DFT results

With r²SCAN+rVV10, we obtain for acetic acid adsorbed on fluorinated monoclinic HfO2(-111), with 18.3 F per nm² (coverage 0.76 per nm², intact) (remark: the surface is metastable, as it has a lower form; a bond of the surface opens) a shortest bond from adsorbate O to surface Hf of 2.16 Å, a shortest hydrogen bond (O-H···F, from the adsorbate's H to the acceptor) of 1.60 Å, a largest change in C-O bond length on adsorption of -0.059 Å, a largest change in O-H bond length on adsorption of 0.027 Å and a largest change in C-C bond length on adsorption of -0.015 Å.